(001)-oriented InMn₂Ti₃ surface (P4/mmm, tetragonal), top layer In, then Ti; r2SCAN meta-GGA; work function: 3.7 eV